Computed values

CrRhGeO$_6$ in P4$_2$nm, tetragonal by r²SCAN+U → Cr atomic magnetic moment μ(Cr) 2.00 Bohr magnetons, Rh atomic magnetic moment μ(Rh) -0.56 Bohr magnetons
CoNi2Rh in Pmm2 by r2SCAN → Co atomic magnetic moment μ(Co) 2.12 Bohr magnetons, Rh atomic magnetic moment μ(Rh) 0.85 Bohr magnetons
K$_2$Cr$_2$TiTe$_6$ in C2/m, monoclinic by r²SCAN+rVV10 → Cr atomic magnetic moment μ(Cr) 3.15 Bohr magnetons, Ti atomic magnetic moment μ(Ti) 0.18 Bohr magnetons
Sc$_4$Co$_2$Ga$_5$ in P2/m, monoclinic by r2SCAN → Co atomic magnetic moment μ(Co) 1.21 Bohr magnetons
Tl$_2$MgVF$_6$ in Fm$\bar{3}$m, cubic by r²SCAN+U → V atomic magnetic moment μ(V) 2.30 Bohr magnetons
Y$_2$Ni$_{15}$Ir$_2$ in R$\bar{3}$m, rhombohedral by r2SCAN → Y atomic magnetic moment μ(Y) -0.08 Bohr magnetons, Ir atomic magnetic moment μ(Ir) 0.59 Bohr magnetons
NaCeSnCl$_6$ in P$\bar{3}$1c, trigonal by r²SCAN+U → Ce atomic magnetic moment μ(Ce) 0.99 Bohr magnetons
Na$_2$Ce$_2$NpS$_6$ in C2/m, monoclinic by r²SCAN+rVV10 → Ce atomic magnetic moment μ(Ce) 0.94 Bohr magnetons, Np atomic magnetic moment μ(Np) 3.00 Bohr magnetons
KBeTiS$_3$ in Cmcm, orthorhombic by r2SCAN → Ti atomic magnetic moment μ(Ti) 0.80 Bohr magnetons
CeP$_6$N$_{12}$H$_4$ in Fmm2, orthorhombic by r2SCAN → Ce atomic magnetic moment μ(Ce) 1.42 Bohr magnetons
NiMnSe$_2$ in P$\bar{3}$m1, trigonal by r2SCAN → Ni atomic magnetic moment μ(Ni) -1.22 Bohr magnetons, Mn atomic magnetic moment μ(Mn) 4.23 Bohr magnetons, Se atomic magnetic moment μ(Se) -0.08 Bohr magnetons
Ni$_6$ZnAl in P$\bar{6}$m2, hexagonal by r2SCAN → Al atomic magnetic moment μ(Al) -0.03 Bohr magnetons